aqueous [Bi(NH3)3(H2O)5]³⁺ (distorted dodecahedral, singlet) was studied in ωB97M-V/SMD//B3LYP-D4 with no outer waters, where its lowest Wiberg bond order of bismuth to ammonia nitrogen equals 0.42, its maximum Bi-ammine Wiberg bond order equals 0.44, its WBI_min(Bi–OH2) equals 0.10 and its max. WBI(Bi–OH2) equals 0.17.